{"compound": "MgAl2SiO6", "space_group": "R3", "method": "r²SCAN+rVV10", "density [g/cm³]": 3.95, "energy above competing phases [meV/atom]": 79, "cohesive energy [eV/atom]": 6.29}
{"compound": "Na3Ru4O12", "space_group": "P1", "method": "r²SCAN", "density [g/cm³]": 4.46, "energy above competing phases [meV/atom]": 27, "cohesive energy [eV/atom]": 4.57}
{"compound": "Na4GeTe4", "space_group": "P-421c", "method": "r²SCAN+rVV10", "density [g/cm³]": 3.93, "energy above competing phases [meV/atom]": 14, "cohesive energy [eV/atom]": 2.85}
{"compound": "copper magnesium oxide (Cu3MgO4)", "space_group": "P42/m", "method": "r²SCAN+U", "density [g/cm³]": 5.74, "energy above competing phases [meV/atom]": 95}
{"compound": "lithium rhodium oxide (LiRh3O6)", "space_group": "I41/amd", "method": "r²SCAN", "density [g/cm³]": 5.86, "energy above competing phases [meV/atom]": 74, "cohesive energy [eV/atom]": 4.57, "states at Fermi level [per eV per atom]": 0.41}
{"compound": "mercury tantalum oxide (HgTa2O6)", "space_group": "Pbcn", "method": "r²SCAN", "density [g/cm³]": 9.35, "energy above competing phases [meV/atom]": 36, "cohesive energy [eV/atom]": 6.20}
{"compound": "lutetium copper oxide (LuCuO2)", "space_group": "R-3m", "method": "r²SCAN", "density [g/cm³]": 7.69, "energy above competing phases [meV/atom]": 31, "cohesive energy [eV/atom]": 6.01}
{"compound": "Ni-Ag-Al compound NiAg27Al4", "space_group": "Pm-3m", "method": "r²SCAN", "density [g/cm³]": 9.53, "energy above competing phases [meV/atom]": 85, "cohesive energy [eV/atom]": 3.01, "states at Fermi level [per eV per atom]": 0.32}
{"compound": "zinc titanium nitride (Zn2Ti5N4)", "space_group": "P-3m1", "method": "r²SCAN", "density [g/cm³]": 5.73, "energy above competing phases [meV/atom]": 17, "cohesive energy [eV/atom]": 5.62, "states at Fermi level [per eV per atom]": 0.52}
{"compound": "nickel germanide (Ni2Ge)", "space_group": "C2/c", "method": "r²SCAN", "density [g/cm³]": 8.73, "energy above competing phases [meV/atom]": 25, "cohesive energy [eV/atom]": 4.63, "states at Fermi level [per eV per atom]": 0.29}
{"compound": "La2NiGeO6", "space_group": "R-3", "method": "r²SCAN+U", "density [g/cm³]": 7.13, "energy above competing phases [meV/atom]": -2}
{"compound": "BiSbO3", "space_group": "P21212", "method": "r²SCAN", "density [g/cm³]": 7.15, "cohesive energy [eV/atom]": 4.02}
{"compound": "ScCuSb", "space_group": "P3m1", "method": "r²SCAN", "density [g/cm³]": 6.56, "energy above competing phases [meV/atom]": 87, "cohesive energy [eV/atom]": 4.15, "states at Fermi level [per eV per atom]": 0.43}
{"compound": "BeWN2", "space_group": "Pnnm", "method": "r²SCAN", "density [g/cm³]": 10.30, "energy above competing phases [meV/atom]": 11, "cohesive energy [eV/atom]": 6.24}
{"compound": "NaSrTeF", "space_group": "P4/nmm", "method": "r²SCAN+rVV10", "density [g/cm³]": 4.38, "cohesive energy [eV/atom]": 4.09}
{"compound": "Mo-Pt compound MoPt2", "space_group": "Immm", "method": "r²SCAN", "density [g/cm³]": 17.81, "energy above competing phases [meV/atom]": -70, "cohesive energy [eV/atom]": 6.03, "states at Fermi level [per eV per atom]": 0.60}
{"compound": "silver tantalum sulfide (AgTa7S14)", "space_group": "P63/m", "method": "r²SCAN", "density [g/cm³]": 6.70, "energy above competing phases [meV/atom]": 3, "cohesive energy [eV/atom]": 5.69, "states at Fermi level [per eV per atom]": 0.29}
{"compound": "Hf2B2O7", "space_group": "P41212", "method": "r²SCAN", "density [g/cm³]": 7.85, "cohesive energy [eV/atom]": 7.23}
{"compound": "calcium tin oxide (CaSn2O4)", "space_group": "Imma", "method": "r²SCAN", "density [g/cm³]": 5.27, "energy above competing phases [meV/atom]": 119, "cohesive energy [eV/atom]": 4.92}
{"compound": "zirconium tin telluride (Zr9SnTe17)", "space_group": "P3m1", "method": "r²SCAN", "density [g/cm³]": 6.06, "energy above competing phases [meV/atom]": 66, "cohesive energy [eV/atom]": 4.41, "states at Fermi level [per eV per atom]": 0.35}
{"compound": "Ta8MoN15", "space_group": "C2/m", "method": "r²SCAN", "density [g/cm³]": 9.53, "energy above competing phases [meV/atom]": 35, "cohesive energy [eV/atom]": 7.03}
{"compound": "La4Sb2O", "space_group": "I4/mmm", "method": "r²SCAN+rVV10", "density [g/cm³]": 6.72, "energy above competing phases [meV/atom]": 78, "cohesive energy [eV/atom]": 5.37, "states at Fermi level [per eV per atom]": 0.74}
{"compound": "KBa7Bi2SbTe3", "space_group": "P21/m", "method": "r²SCAN+rVV10", "density [g/cm³]": 5.13, "energy above competing phases [meV/atom]": 95, "cohesive energy [eV/atom]": 3.76}
{"compound": "platinum germanide (Pt7Ge)", "space_group": "I4mm", "method": "r²SCAN", "density [g/cm³]": 19.19, "energy above competing phases [meV/atom]": 9, "cohesive energy [eV/atom]": 5.61, "states at Fermi level [per eV per atom]": 0.72}
{"compound": "Zr-Ti-Al compound Zr3Ti4Al13", "space_group": "P4/mmm", "method": "r²SCAN", "density [g/cm³]": 4.05, "energy above competing phases [meV/atom]": 71, "cohesive energy [eV/atom]": 4.58, "states at Fermi level [per eV per atom]": 0.42}
{"compound": "Y5CdSi6Te18", "space_group": "P321", "method": "r²SCAN+rVV10", "density [g/cm³]": 5.11, "energy above competing phases [meV/atom]": 32, "cohesive energy [eV/atom]": 4.00, "states at Fermi level [per eV per atom]": 0.38}
{"compound": "Nb-W-Os compound Nb5WOs2", "space_group": "P3121", "method": "r²SCAN", "density [g/cm³]": 12.73, "energy above competing phases [meV/atom]": -2, "cohesive energy [eV/atom]": 7.31, "states at Fermi level [per eV per atom]": 0.46}
{"compound": "Fe-Sn compound Fe3Sn", "space_group": "R-3m", "method": "r²SCAN", "density [g/cm³]": 8.46, "energy above competing phases [meV/atom]": 72, "cohesive energy [eV/atom]": 4.23, "states at Fermi level [per eV per atom]": 0.42}
{"compound": "InAlF6", "space_group": "P21/c", "system": "no spin", "method": "r²SCAN+rVV10", "density [g/cm³]": 4.28, "cohesive energy [eV/atom]": 4.83}
{"compound": "calcium magnesium selenide (CaMgSe2)", "space_group": "R-3m", "method": "r²SCAN+rVV10", "density [g/cm³]": 4.02, "energy above competing phases [meV/atom]": 20, "cohesive energy [eV/atom]": 4.24}
{"compound": "Ag2SiO3", "space_group": "C2/c", "measured": "Ag2SiO3 (orthorhombic, P212121): density 6070 kg/m³, or 6.07 g/cm³", "method": "r²SCAN", "density [g/cm³]": 5.39, "energy above competing phases [meV/atom]": 18, "cohesive energy [eV/atom]": 4.71}
{"compound": "zirconium tin selenide (ZrSn2Se4)", "space_group": "Pnma", "method": "rev-vdW-DF2", "density [g/cm³]": 5.71, "energy above competing phases [meV/atom]": 34}